Simulation summary

| crystal | method | remark | D_0 [eV] |
|---|---|---|---|
| the gas-phase dissociation AlMe(tBu) → Al(tBu) + CH3 | B2GP-PLYP-D3(BJ)//ωB97X-D3(BJ) | not checked against measurements | 1.87 |